formula, symmetry, system, theory, surface energy σ [J m⁻²]
GeSe, Pnnm, (310) surface, r²SCAN+D4, 0.3
Zr3Ta8C7, P-3m1, (10-16) surface, DFT-PBEsol, 2.4
TiGeSe3, "Fddd, no. 70", (110) surface, r²SCAN+rVV10, 0.3
Ba3TiO5, "P4/nmm, no. 129", (001) surface, DFT-r2SCAN, 0.1
Mo4Be3B5, "P63/mmc, no. 194", (20-21) surface, DFT (LDA), 3.1
KInO2, "Pna21, no. 33", (100) surface, DFT-r2SCAN, 0.7
Y6Zr3O13Cl2F2, "R-3m, no. 166", (0001) surface, r²SCAN+rVV10, 0.1
Ag2PbMgS4, I-4, (112) surface, DFT-r2SCAN, 0.4